Formula & Space group & Method & Result \\
\hline
rhombohedral Y$_{2}$Co$_{17}$ & - & DFT-r2SCAN & mean Bader basin volume V$_{Bader}$ of Y 14.0 Å³; mean Bader basin volume V$_{Bader}$ of Co 12.4 Å³ \\
Ba$_{3}$Bi$_{2}$O$_{7}$ & I4/mmm & DFT-r2SCAN & visible light transmittance of a 10 nm film 95 %; bandwidth of hyperbolic dispersion 0.59 eV; average interband ε₂ between 800 and 2500 nm 3.2 \\